Calculated properties

formula; space group; system; method; remark; result; experimental value
GaNbCGe; P3m1, no. 156; at 1.5 GPa; DFT-PBEsol; -; average volume per atom 15.9 A^3/atom; -
W2MoN3; Immm, no. 71; on the lattice of Hf2MoN3; DFT (LDA); -; theoretical band gap 0.00 eV; -
orthorhombic perovskite BaTiO3; -; +1.5% uniaxial strain along [001], other dimensions held; DFT (LDA); -; "E_strained − E_unstrained 2.244 meV/atom; uniaxial stress σ (positive in tension) 3.755 GPa"; -
LaPt3B; P6/mmm, no. 191; -; DFT-PBE; -; average volume per atom 17.2 A^3/atom; -
Hf2ZrTi3N6; Cm, no. 8; -; MACE-MPA-0 (machine-learned potential); -; average volume per atom 10.9 A^3/atom; -
Ge2Bi2Te5; Cm; +2% biaxial strain in the (100) plane; DFT-PBE; -; "cell parameter a 13.97 Å; b-axis length 6.338 Å; cell parameter along the c axis 9.954 Å; ρ_calc 6.368 g cm⁻³; ⟨d_NN⟩ 2.877 Å; minimum distance from Te to its nearest neighbors 2.741 Å"; unstrained Ge2Bi2Te5 (trigonal, P-3m1): density 7.17 g/cm³ (293 K, from X-ray cell)
MoNbCo6; P4/mmm, no. 123; -; DFT-PBE; doubtful: it includes the strain energy of another functional's geometry; formation energy per atom -0.04 eV/atom; -
AlCu; P4/mmm, no. 123; on the lattice of CuNi; DFT-PBEsol; -; "⟨d_NN⟩ 2.422 Å; ⟨d⟩ from the Al site to its 12 NNs 2.536 Å"; -
Ag2InGaO4; P2/m, no. 10; -; RPBE; doubtful: the gap is so narrow that the bands may be inverted; electron effective mass 0.26 m_e; -
MnCo2; P-3m1, no. 164; at 5 GPa; PW91; -; "density of states within about 0.2 eV of the Fermi energy 1.445 states/eV per atom; ⟨v_F⟩ 3.032 10⁵ m/s"; -
AlB3N4; Imm2, no. 44; at 2 GPa; PET-OMAD-S+D3(BJ) (machine-learned potential); -; average volume per atom 9.5 A^3/atom; -
NbMoTiVSi4; Pmm2, no. 25; -; DFT (LDA); -; average volume per atom 14.2 A^3/atom; -